First-principles data

Compound  System  Theory  CN_eff(In)  Average first-shell bond length of In [Å]  CN_eff(Hf)  Average first-shell bond length of Hf [Å]  CN_eff(O)  Average first-shell bond length of O [Å]
antipolar orthorhombic Pbca HfO$_{2}$ with an indium cation fraction of 6.25% and a compensating oxygen-vacancy concentration of 1.56% of O sites  film constrained in plane to the (001) net of the polar phase, biaxially strained by +2%, own lowest-energy orientation, alloy modeled by one Hf$_{30}$In$_{2}$O$_{63}$ SQS  r2SCAN+rVV10  6.3  2.202  6.7  2.142  3.4  2.144